Calculated properties

* gas-phase dissociation TaCl3(NEtMe)⁻ → TaCl2(NEtMe) + Cl⁻: ωB97M-V//ωB97X-D3(BJ) (remark: not checked against measurements; a ground state's spin is unsure; spin-contaminated) 0 K dissociation energy 2.15 eV
* the gas-phase dissociation Zn(OSiMe3)⁺ (rearranged) → Zn⁺ + OSiMe3: ωB97M-V//ωB97X-D3(BJ) (remark: not checked against measurements) 0 K dissociation energy 5.36 eV
* the gas-phase dissociation IrCp⁺ → Ir⁺ + Cp: ωB97M-V//ωB97X-D3(BJ) (remark: not checked against measurements; includes a large, rough spin-orbit shift; a ground state's spin is unsure) 0 K dissociation energy 5.37 eV
* the gas-phase dissociation AlCl(OSiMe3)⁺ (rearranged) → AlCl⁺ + OSiMe3: ωB97M-V//ωB97X-D3(BJ) (remark: not checked against measurements) 0 K dissociation energy 6.14 eV
* gas-phase dissociation Al(CF3)2⁺ (rearranged) → Al(CF3) + CF3⁺: ωB97M-V//ωB97X-D3(BJ) (remark: not checked against measurements) 0 K dissociation energy 5.46 eV
* Sb-atom loss from Sb(SiH₃)⁻ to give SiH₃⁻ in the gas phase: ωB97M-V//ωB97X-D3(BJ) (remark: not checked against measurements) 0 K dissociation energy 2.46 eV
* unimolecular decomposition MnH(CO)⁻ → H⁻ + Mn(CO) in vacuum: ωB97M-V//ωB97X-D3(BJ) (remark: not checked against measurements; spin-contaminated; a ligand is only loosely held, with no true bond) 0 K dissociation energy 2.14 eV
* the gas-phase dissociation AlMe(O2CH)⁺ → AlMe⁺ + O2CH: ωB97M-V//ωB97X-D3(BJ) (remark: not checked against measurements) 0 K dissociation energy 5.68 eV